DFT results

SiH3N(CH3)2(ads) → SiH2N(CH3)2(ads) + H(ads) on WSi2(112) (tetragonal, Si termination, W precoverage 18.5 nm⁻²), 1.24 nm² cell; harmonic transition-state theory on optB88-vdW//rev-vdW-DF2 (remark: the same calculation in rev-vdW-DF2 missed its lab check on clean surfaces' barriers; a pose with a barely broken bond is lower; an adsorbed state may be short-lived; it may split as it lands; the saddle has no imaginary mode on a rigid slab; the layer is metastable; may be too fast, as any rise to the separated fragments isn't counted); log10 kf(200 °C) in s⁻¹: 11.7; log10 kf(300 °C) in s⁻¹: 12.0; log10 kf(400 °C) in s⁻¹: 12.1
SiCl2OC(CH3)(CHC(CH3)(O))* → SiClOC(CH3)(CHC(CH3)(O))* + Cl* on Sc/Si-terminated ScSi(010) (axes c < a < b); harmonic transition-state theory on r²SCAN+rVV10//rev-vdW-DF2 (remark: the same calculation in rev-vdW-DF2 missed its lab check on barriers); log10 kf(200 °C) in s⁻¹: 11.3; log10 kf(300 °C) in s⁻¹: 11.6; log10 kf(400 °C) in s⁻¹: 11.8; log10 of the backward rate constant in site⁻¹ s⁻¹ at 300 °C and unit coverages: 0.9